LDA predicts that Ca2AsCl (No. 156) has a lowest optical phonon frequency at Γ (imaginary shown as negative) of 98.57 cm⁻¹.
PET-OMat-S (machine-learned potential) gives Ce2RuFeSi2 (No. 115) a lowest optical phonon frequency at Γ (imaginary shown as negative) of 88.56 cm⁻¹.